First-principles data

With r²SCAN+rVV10 with HSE06 band edges, we obtain for Fe_Al in rhombohedral CdAl4Sb4S (R3m, No. 160) (Wyckoff position 3a at (0, 0, 0.39), chemical potentials most favourable to the defect) an E_form (EF at midgap) of 1.65 eV.
Calculations on the (110) surface of Sr5TeSe4 (I4/m) (ending in SrTe over SrSe, from the bulk band edges) with r²SCAN+rVV10 yield an E_vac − E_CBM of 2.8 eV.
Calculations on orthorhombic GeS with r²SCAN+rVV10 yield a shortest Ge–S distance of 2.42 Å.
With r²SCAN with HSE06 band edges, we obtain for Al on C's site in 10H-SiC (P3m1) (site 1b at 1/3 2/3 0.18) a (1+/2+) thermodynamic transition level above the valence band edge of 0.85 eV and a (1+/2+) thermodynamic transition level below the conduction band edge of 2.05 eV.